formula & symmetry & case & theory & remark & electron affinity [eV] & expt. \\
\hline
orthorhombic BaMo$_{2}$F$_{8}$ & Immm & (010) facet, t$_{film}$ = 12.5 Å & DFT-PBEsol & not the ground state & 3.9 & - \\
CsTiO6I & P312 & (11-20) surface, 10.4 Å film & HISS+SOC & - & 4.5 & - \\
vacancy-ordered double perovskite K2TiCl6 & Fm-3m & (111) surface, 11.2 Å film & HISS & - & 4.1 & - \\
ZrO2 & Pca21 & (110) surface, 3.6 Å film & DFT-r2SCAN & - & 2.2 & ZrO2 (phase not stated): electron affinity 2.4 eV \\
rhombohedral CdInSbSe & R3m & (11$\bar{2}$0) facet, t$_{film}$ = 11.2 Å & TASK & - & 3.4 & - \\
monoclinic SrSnS$_{2}$ & P2$_{1}$/m & (100) facet, t$_{film}$ = 12.6 Å & DFT-r2SCAN & - & 3.4 & - \\
trigonal NaTl$_{2}$CrCl$_{6}$ & P$\bar{3}$m1 & (10$\bar{1}$0) facet, t$_{film}$ = 17.9 Å & DFT-HSE06 & - & 3.5 & - \\
rhombohedral RbNbCl$_{6}$ & R$\bar{3}$m & (11$\bar{2}$0) facet, t$_{film}$ = 14.4 Å & r2SCAN+rVV10 & - & 5.3 & - \\